formula & theory & Pb-O bond length to the leaving ligand in the reactant [Å] & Σ(Wiberg-Mayer bond orders) to the leaving ligand & relaxed force constant of the breaking bond [N/m] & total Bader charge of the departing ligand in the reactant complex [e] & vertical bond dissociation energy, electronic energy only [kJ mol⁻¹] \\
\hline
gas-phase reaction Pb(OMe)2 → Pb(OMe) + OMe & PBE0-D3(BJ) & 2.090 & 0.79 & 241 & -0.63 & 311 \\
the gas-phase reaction Pb(OH)3 → Pb(OH)2 + OH & PBE0-D3(BJ) & 2.096 & 0.76 & 187 & -0.52 & 124 \\